Zr2Ta3Ge4(010) surface (P21/c), d_slab = 6.9 Å / r2SCAN+SOC / density of states within about 0.2 eV of the Fermi level: 0.606 states/eV per atom
Ni9Hf7Ti2 (Cm) / MACE-MPA-0 (machine-learned potential) (remark: doubtful: the cell and its end members may not have kept one structure) / energy of mixing from NiTi and NiHf in the P31m structure: 10.79 meV/atom
LuBiO4(001) surface (P2/c), d_slab = 10.8 Å / r2SCAN meta-GGA / electron affinity: 6.3 eV
Sc5Co (C2/m), (100) surface, 20.3 Å film / GGA-PBEsol / work function: 3.2 eV